Computed values

| Formula | System | Method | Remark | Result |
|---|---|---|---|---|
| Ti in place of Hf at the 180° domain wall on (100) in polar orthorhombic (Pca21) Hf0.5Zr0.5O2 | with the tetragonal pattern reversed and the polar layers in register, cations ordered in planes that alternate along c, charge 0, defect at (0, 0, 0) of the non-polar parent's cell, one defect per 51 Å² of wall | PBEsol on r²SCAN+rVV10 geometries | not checked against measurements; the wall slides freely from some places; the wall is held partway through a step, so it depends on the defects' spacing | binding energy of the defect to the domain wall, positive for attraction 0.122 eV |
| Ta in place of Hf paired with N in place of O at the 180° domain wall on (010) in polar orthorhombic (Pca21) HfO2 | Pbca-type DW (tetragonal-mode reversal, no polar-layer shift), charge state 0, complex at (0, 0, 0) and (0.25, -0.25, -0.25) of the nonpolar parent, 3-coordinate O site, 53 Å² of DW per complex | r²SCAN on r²SCAN+rVV10 geometries | not checked against measurements | binding energy of the defect to the domain wall, positive for attraction -0.005 eV; absolute energy difference between the two domains 0.435 eV |
| Yb in place of Al at the 180° domain wall on (21-30) in wurtzite AlN | an IDB* with a kink every 2½ cells, whose step moves those kinks, charge 0, one defect per 82 Å² of wall | PBEsol on r²SCAN+rVV10 geometries | not checked against measurements | binding energy of the defect to the domain wall, positive for attraction 0.059 eV; absolute energy difference between the two domains 0.000 eV |
| W in place of Nb at the 180° domain wall on (11-20) in R3c LiNbO3 | the Y wall, charge +1, defect at (0.5, 0.5, 0.5) of the non-polar parent's rhombohedral cell, one defect per 82 Å² of wall | r²SCAN on r²SCAN+rVV10 geometries | not checked against measurements; uncorrected for its images' field, which can attract the wall | binding energy of the defect to the domain wall, positive for attraction 0.036 eV; absolute energy difference between the two domains 0.001 eV |
| N(O) substitutional point defect at the 180° domain wall with (010) wall plane in FE orthorhombic Pca2_1 HfO2 | locally Pbca, tetragonal mode reversed, no shift of the polar layers, q = -1, 4-coordinate O site, defect at (0.25, 0.25, 0.25) in the nonpolar parent cell, 53 Å² of wall per defect | HSE06 on r²SCAN+rVV10 geometries | not checked against measurements; uncorrected for its images' field, which can attract the wall | binding energy of the defect to the domain wall, positive for attraction 0.016 eV; absolute energy difference between the two domains 0.000 eV |
| Sr(Hf) substitutional point defect at the 180° domain wall with (100) wall plane in FE orthorhombic Pca2_1 Hf0.5Zr0.5O2 | with the tetragonal pattern reversed and the polar layers in register, cations ordered in planes that alternate along c, charge -2, defect at (0, 0, 0) of the non-polar parent's cell, one defect per 51 Å² of wall | r²SCAN on r²SCAN+rVV10 geometries | not checked against measurements; uncorrected for its images' field, which can attract the wall | binding energy of the defect to the domain wall, positive for attraction 0.271 eV; absolute energy difference between the two domains 0.008 eV |
| missing O atom at the (100) 180° domain wall of ferroelectric orthorhombic HfO2 (space group Pca2₁) | with the tetragonal pattern reversed and the polar layers in register, charge +1, defect at (0.25, 0.75, 0.25) of the non-polar parent's cell, 3-fold O site, one defect per 51 Å² of wall | HSE06 on r²SCAN+rVV10 geometries | not checked against measurements; the wall slides freely from some places; uncorrected for its images' field, which can attract the wall | binding energy of the defect to the domain wall, positive for attraction 0.615 eV |
| Y(Hf) substitutional point defect at the 180° domain wall with (010) wall plane in FE orthorhombic Pca2_1 Hf0.5Zr0.5O2 | cation-ordered (planes alternating along c), tetragonal pattern and polar-layer alignment preserved, q = -1 defect at (0, 0, 0) referred to the nonpolar parent cell, 53 Å² of boundary per defect | PBEsol on r²SCAN+rVV10 geometries | not checked against measurements; the wall is held partway through a step, so it depends on the defects' spacing; uncorrected for its images' field, which can attract the wall | binding energy of the defect to the domain wall, positive for attraction 0.128 eV |
| Mg_Ti defect at a head-to-tail 90° (101) domain wall in tetragonal PbTiO3 | q = -2, defect site (0.5, 0.5, 0.5) in the nonpolar parent cell, 89 Å² of wall per defect | HSE06 on r²SCAN+rVV10 geometries | not checked against measurements; the periodic cell distorts the wall's potential step; uncorrected for its images' field, which can attract the wall | binding energy of the defect to the domain wall, positive for attraction 0.137 eV; absolute energy difference between the two domains 0.010 eV |
| K in place of Li at the 180° domain wall on (11-20) in R3c LiNbO3 | the Y wall, charge 0, defect at (0.25, 0.25, 0.25) of the non-polar parent's rhombohedral cell, one defect per 82 Å² of wall | HSE06 on r²SCAN+rVV10 geometries | not checked against measurements | binding energy of the defect to the domain wall, positive for attraction 0.088 eV; absolute energy difference between the two domains 0.001 eV |
| 180° domain wall on (10-10) in wurtzite-type AlN containing a N vacancy | zigzag IDB* wall, defect charge q = +3, A_wall = 185 Å² per defect | HSE06 on r²SCAN+rVV10 geometries | not checked against measurements; uncorrected for its images' field, which can attract the wall | binding energy of the defect to the domain wall, positive for attraction 0.511 eV; absolute energy difference between the two domains 0.000 eV |
| La in place of Hf at the 180° domain wall on (010) in polar orthorhombic (Pca21) Hf0.5Zr0.5O2 | with the tetragonal pattern kept and the polar layers in register, cations ordered in planes that alternate along c, charge -1, defect at (0, 0, 0) of the non-polar parent's cell, one defect per 53 Å² of wall | HSE06 on r²SCAN+rVV10 geometries | not checked against measurements; the wall slides freely from some places; uncorrected for its images' field, which can attract the wall | binding energy of the defect to the domain wall, positive for attraction 0.185 eV |
| N in place of O at the 180° domain wall on (100) in polar orthorhombic (Pca21) ZrO2 | with the tetragonal pattern reversed and the polar layers in register, charge -1, defect at (0.25, 0.75, 0.25) of the non-polar parent's cell, 3-fold O site, one defect per 51 Å² of wall | r²SCAN+rVV10 | not checked against measurements; the wall slides freely from some places; uncorrected for its images' field, which can attract the wall | binding energy of the defect to the domain wall, positive for attraction 0.042 eV |
| Al in place of Zr at the 180° domain wall on (010) in polar orthorhombic (Pca21) ZrO2 | with the tetragonal pattern reversed and the polar layers in register, which is locally Pbca, charge -1, defect at (0, 0, 0) of the non-polar parent's cell, one defect per 54 Å² of wall | PBEsol on r²SCAN+rVV10 geometries | not checked against measurements; uncorrected for its images' field, which can attract the wall | binding energy of the defect to the domain wall, positive for attraction 0.001 eV; absolute energy difference between the two domains 0.025 eV |
| Nb in place of Ga at the 180° domain wall on (10-10) in wurtzite GaN | the zigzag inversion boundary IDB*, charge +2, one defect per 99 Å² of wall | r²SCAN+rVV10 | not checked against measurements; uncorrected for its images' field, which can attract the wall | binding energy of the defect to the domain wall, positive for attraction 0.203 eV; absolute energy difference between the two domains 0.000 eV |
| Sc-for-Al substitution at the (10-10) 180° domain wall of wurtzite-structure AlN | zigzag IDB*, -2% biaxial strain perpendicular to c, q = 0, 92 Å² of wall per defect | r²SCAN on r²SCAN+rVV10 geometries | not checked against measurements | binding energy of the defect to the domain wall, positive for attraction 0.022 eV; absolute energy difference between the two domains 0.000 eV |
| Bi_Pb defect at a head-to-tail 90° (101) domain wall in tetragonal PbTiO3 | q = +1, defect site (0, 0, 0) in the nonpolar parent cell, 89 Å² of wall per defect | r²SCAN+rVV10 | not checked against measurements; the periodic cell distorts the wall's potential step; uncorrected for its images' field, which can attract the wall | binding energy of the defect to the domain wall, positive for attraction 0.073 eV; absolute energy difference between the two domains 0.001 eV |
| Ta-for-Al substitution at the (11-20) 180° domain wall of wurtzite-structure AlN | wall: armchair IDB, defect charge: +2, wall area per defect: 107 Å² | LDA on r²SCAN+rVV10 geometries | not checked against measurements; uncorrected for its images' field, which can attract the wall | binding energy of the defect to the domain wall, positive for attraction 0.042 eV; absolute energy difference between the two domains 0.000 eV |
| Zr(Hf) substitutional point defect at the 180° domain wall with (010) wall plane in FE orthorhombic Pca2_1 Hf0.5Zr0.5O2 | with the tetragonal pattern kept and the polar layers in register, cations ordered in planes that alternate along c, at +1% biaxial strain across the polar axis, charge 0, defect at (0, 0, 0) of the non-polar parent's cell, one defect per 53 Å² of wall | r²SCAN+rVV10 | not checked against measurements | binding energy of the defect to the domain wall, positive for attraction 0.020 eV; absolute energy difference between the two domains 0.000 eV |
| Ta(Hf) substitutional point defect at the 180° domain wall with (010) wall plane in FE orthorhombic Pca2_1 Hf0.5Zr0.5O2 | cations ordered in alternating (001) layers, Pbca-type wall reversing the tetragonal pattern but keeping polar-layer registry, q = +1 defect on the (0, 0, 0) site of the paraelectric parent cell, one per 53 Å² of wall | r²SCAN on r²SCAN+rVV10 geometries | not checked against measurements; uncorrected for its images' field, which can attract the wall | binding energy of the defect to the domain wall, positive for attraction -0.005 eV; absolute energy difference between the two domains 0.001 eV |
| Ga-for-Al substitution at the (10-10) 180° domain wall of wurtzite-structure AlN | zigzag IDB* wall, defect charge q = 0, A_wall = 93 Å² per defect | HSE06 on r²SCAN+rVV10 geometries | not checked against measurements | binding energy of the defect to the domain wall, positive for attraction 0.001 eV; absolute energy difference between the two domains 0.000 eV |
| Zr(Hf) substitutional point defect at the 180° domain wall with (100) wall plane in FE orthorhombic Pca2_1 HfO2 | defect at (0, 0, 0) of the nonpolar prototype cell, charge state 0, one per 51 Å² of a wall that preserves the tetragonal pattern and polar-layer registry | PBEsol on r²SCAN+rVV10 geometries | not checked against measurements; the fixed cell favours places midway through a step | binding energy of the defect to the domain wall, positive for attraction 0.006 eV |
| protonic defect (H⁺ bound to N) at the 180° domain wall parallel to (21-30) in wurtzite GaN | IDB* inversion domain boundary, kinks every 2½ unit cells, wall step by motion of these kinks, defect charge +1, 1 defect per 87 Å² of wall | LDA on r²SCAN+rVV10 geometries | not checked against measurements; uncorrected for its images' field, which can attract the wall | binding energy of the defect to the domain wall, positive for attraction 0.589 eV; absolute energy difference between the two domains 0.000 eV |
| a vacancy of O at the 180° domain wall on (100) in tetragonal BaTiO3 | with a and b clamped to SrTiO3, charge +2, defect at (0.5, 0, 0.5) of the non-polar parent's cell, one defect per 65 Å² of wall | r²SCAN on r²SCAN+rVV10 geometries | not checked against measurements; uncorrected for its images' field, which can attract the wall | binding energy of the defect to the domain wall, positive for attraction 0.002 eV; absolute energy difference between the two domains 0.000 eV |
| Sr(Zr) substitutional point defect at the 180° domain wall with (010) wall plane in FE orthorhombic Pca2_1 ZrO2 | defect at (0, 0, 0) of the nonpolar prototype cell, charge state -2, one per 54 Å² of a wall that preserves the tetragonal pattern and polar-layer registry | PBEsol on r²SCAN+rVV10 geometries | not checked against measurements; the periodic cell distorts the wall's potential step; the wall slides freely from some places; uncorrected for its images' field, which can attract the wall | binding energy of the defect to the domain wall, positive for attraction 0.206 eV |
| Si(Hf) substitutional point defect at the 180° domain wall with (010) wall plane in FE orthorhombic Pca2_1 Hf0.5Zr0.5O2 | cation-ordered (planes alternating along c), tetragonal pattern and polar-layer alignment preserved, q = 0 defect at (0, 0, 0) referred to the nonpolar parent cell, 53 Å² of boundary per defect | r²SCAN on r²SCAN+rVV10 geometries | not checked against measurements; the defect partly reverses its neighbours | binding energy of the defect to the domain wall, positive for attraction 0.888 eV; absolute energy difference between the two domains 0.001 eV |
| Yb-for-Ga substitution at the (10-10) 180° domain wall of wurtzite-structure GaN | zigzag IDB* wall, defect charge q = 0, A_wall = 99 Å² per defect | LDA on r²SCAN+rVV10 geometries | not checked against measurements | binding energy of the defect to the domain wall, positive for attraction 0.123 eV; absolute energy difference between the two domains 0.000 eV |
| Al in place of Hf paired with a vacancy of O at the 180° domain wall on (100) in polar orthorhombic (Pca21) Hf0.5Zr0.5O2 | with the tetragonal pattern reversed and the polar layers in register, cations ordered in planes that alternate along c, charge +1, defect at (0, 0, 0) and (0.25, -0.25, 0.25) of the non-polar parent's cell, 3-fold O site, one defect per 51 Å² of wall | r²SCAN+rVV10 | not checked against measurements; the defect changes its form as the wall passes; a layer can be half reversed, so the wall's places are only nominal; the wall doesn't stay at some places; the wall slides freely from some places; uncorrected for its images' field, which can attract the wall | binding energy of the defect to the domain wall, positive for attraction 1.029 eV |
| Y_Hf–V_O complex at the head-to-tail 90° (011) domain wall in orthorhombic Pca21 HfO2 | a twin that exchanges b and c, by the operation (a,c,b), charge +1, defect at (0.5, 0, 0.5) and (0.25, -0.25, 0.75) of the non-polar parent's cell, 3-fold O site, one defect per 74 Å² of wall | LDA on r²SCAN+rVV10 geometries | not checked against measurements; the periodic cell distorts the wall's potential step; the wall slides freely from some places; uncorrected for its images' field, which can attract the wall | binding energy of the defect to the domain wall, positive for attraction 0.946 eV |
| Na_Li point defect in R3c LiNbO3, located at the 180° domain wall with wall plane (11-20) | Y wall, defect charge 0, fractional position (0.25, 0.25, 0.25) in the non-polar parent's rhombohedral cell, areal density one defect per 82 Å² | r²SCAN+rVV10 | not checked against measurements | binding energy of the defect to the domain wall, positive for attraction 0.022 eV; absolute energy difference between the two domains 0.000 eV |
| protonic defect (H⁺ bound to N) at the 180° domain wall parallel to (11-20) in wurtzite AlN | wall: armchair IDB, defect charge: +1, wall area per defect: 107 Å² | LDA on r²SCAN+rVV10 geometries | not checked against measurements; the defect partly reverses its neighbours; uncorrected for its images' field, which can attract the wall | binding energy of the defect to the domain wall, positive for attraction 0.486 eV; absolute energy difference between the two domains 0.000 eV |
| F substituting for O at the 180° domain wall on (100) in tetragonal PbTiO3 | a and b fixed to the SrTiO3 lattice, q = +1, defect site (0.5, 0.5, 0) in the paraelectric reference cell, 65 Å² of wall per defect | r²SCAN+rVV10 | not checked against measurements; uncorrected for its images' field, which can attract the wall | binding energy of the defect to the domain wall, positive for attraction 0.161 eV; absolute energy difference between the two domains 0.001 eV |